Rh2Ni [P-3m1]
functional: r2SCAN
magnetization M: 0.3 Bohr magnetons per atom